First-principles data

| Formula | Symmetry | Method | E_f [eV atom⁻¹] |
|---|---|---|---|
| TaHfC2 | Cm, no. 8 | PET-OMAD-S (machine-learned potential) | -0.90 |